First-principles data

| compound | symmetry | case | functional | remark | highest optical phonon frequency at Γ [cm^-1] |
|---|---|---|---|---|---|
| trigonal VMn3Sn2C2 | #156 | cell parameters taken from VMn3Ga2C2 | DFT (r2SCAN) | without LO-TO splitting | 692 |
| SrAlAuS3 | Cmcm | - | DFT (r2SCAN) | without LO-TO splitting | 403 |
| D022 VNi3 | - | under biaxial strain of +1.5% in the (001) plane, other dimensions fixed | DFT (PBEsol) | without LO-TO splitting | 259 |
| Ag2RhCu | P4mm | - | PET-OMat-S (machine-learned potential) | without LO-TO splitting | 216 |
| rhombohedral LaZnPO | #166 | ε_[11-20] = -4.5%, uniaxial | MACE-MPA-0 (machine-learned potential) | without LO-TO splitting | 384 |
| orthorhombic TiIr | #63 | - | hybrid DFT (HSE06) | without LO-TO splitting | 326 |
| cubic Zn2Si | #225 | under biaxial strain of +2% in the (001) plane, other dimensions fixed | DFT (r2SCAN) | without LO-TO splitting | 220 |
| orthorhombic CuPtSn8 | #21 | - | DFT (PBEsol) | without LO-TO splitting | 160 |